[PBEsol] tetragonal WSi2(110) slab (I4/mmm, tetragonal), 11.4-Å-thick slab: density of states within about 0.2 eV of the Fermi level = 0.473 states/eV per atom
[r2SCAN] AlGaP2 (P-4m2, tetragonal), substitutional selenium on the phosphorus site, sublattice concentration 1/16 (remark: doubtful: it includes the strain energy of another functional's geometry): substitution energy = 0.84 eV